Simulation summary

| compound | method | remark | result |
|---|---|---|---|
| InAlAs2 covered by Si0.9Ba0.1O1.9 | r2SCAN with hybrid band edges | a learned potential made the glass; this method failed its lab check | electron barrier 3.029 eV; hole barrier 3.888 eV |
| La0.5Y0.5InO3/PbSnO3 on LaInO3(001) | a dielectric-dependent hybrid with spin–orbit coupling | this method failed a lab check: barrier for electrons | electron barrier from the first layer into the second -1.277 eV |